First-principles data

compound, symmetry, system, theory, surface energy [J/m²]
Y4Zr3O12, P-1, "(112) surface, ending in O over O and 4 O", r²SCAN, 0.95